Calculated properties

Crystal  Space group  Case  Method  Remark  Density of states N(E) averaged over approximately EF ± 0.4 eV [states/eV per atom]
ZrNi3Ge2Si2  Pm  neutral missing Si atom (10-fold site), calculated in a cell of 32 atoms  HSE06  doubtful: a label or description may not fit the structure that was computed  0.340
Pt2Pd13  P-1  neutral Pd vacancy (site 1 of 7), 30-atom cell  r2SCAN+rVV10  -  1.601